Calculated properties

At the HSE06 hybrid DFT level, a neutral Ca interstitial in CaAg2SnS4 (I-42m) (32-atom cell, from the pure elements) (remark: doubtful: it includes the strain energy of another functional's geometry) shows a formation energy of -1.75 eV.